Simulation summary

| compound | space group | theory | remark | result |
|---|---|---|---|---|
| Ti3Ni4 | P-6m2, hexagonal | r2SCAN | - | largest atomic moment 0.23 μB; magnetisation 0.09 T; size of the spin polarisation at Fermi level 3 %; lead of parallel spins over the best other order 7 meV per magnetic atom |
| LiMnH2F6 | P-1, triclinic | r2SCAN+rVV10 | the magnetic order is undecided | largest atomic moment 3.18 μB; magnetisation 0.00 T; lead of parallel spins over the best other order -0.3 meV per magnetic atom |
| Ce3Pt2Sn3 | Cmcm | r2SCAN | - | largest atomic moment 1.02 μB; magnetisation 0.00 T; size of the spin polarisation at Fermi level 0.0 %; lead of parallel spins over the best other order -12 meV per magnetic atom |
| HfMn6Ir6 | Cmmm, orthorhombic | r2SCAN | - | largest atomic moment 3.72 μB; magnetisation 0.00 T; size of the spin polarisation at Fermi level 0.0 %; lead of parallel spins over the best other order -417 meV per magnetic atom |
| CeTiGeH | P4/nmm, tetragonal | PBE | - | largest atomic moment 0.27 μB; magnetisation 0.01 T; size of the spin polarisation at Fermi level 59 %; lead of parallel spins over the best other order 0.0 meV per magnetic atom |
| dicobalt phosphide | Pnma, orthorhombic | r2SCAN+rVV10 | - | largest atomic moment 1.20 μB; magnetisation 0.00 T; size of the spin polarisation at Fermi level 0.0 %; lead of parallel spins over the best other order -28 meV per magnetic atom |
| Na2MnTeO6 | P-31c, trigonal | r2SCAN+U | - | largest atomic moment 2.62 μB; magnetisation 0.00 T; lead of parallel spins over the best other order -1 meV per magnetic atom |
| Li3V7O10 | P1, triclinic | r2SCAN+U | - | largest atomic moment 1.98 μB; lead of parallel spins over the best other order -182 meV per magnetic atom |
| CsZnFeSe3 | Ama2, orthorhombic | r2SCAN+rVV10 | - | largest atomic moment 3.30 μB; magnetisation 0.00 T |
| ScNi2As | P6_3/mmc, hexagonal | r2SCAN | - | largest atomic moment 0.18 μB; magnetisation 0.07 T; size of the spin polarisation at Fermi level 33 %; lead of parallel spins over the best other order 5 meV per magnetic atom |
| Y2Mn3Cu | P6_3/mmc, hexagonal | r2SCAN+rVV10 | - | largest atomic moment 3.75 μB; magnetisation 0.36 T; size of the spin polarisation at Fermi level 1 %; lead of parallel spins over the best other order -98.8 meV per magnetic atom |
| MnBrCl | Pmn21 | HSE06 | - | largest atomic moment 4.49 μB; magnetisation 0.00 T; lead of parallel spins over the best other order -30 meV per magnetic atom |